Computed values

G0W0@r2SCAN gives NaCaSb (space group P63/mmc) a smallest direct quasiparticle gap from G0W0 on top of r2SCAN of 0.99 eV and a difference between the direct and fundamental band gaps (G0W0 from r2SCAN) of 0.00 eV.